Simulation summary

According to GGA-PBEsol, a (11-20)-oriented film of ScB2 (scandium diboride) (thickness ~11 Å, Hf replacing the outermost Sc atoms) has a work function of 4.11 eV.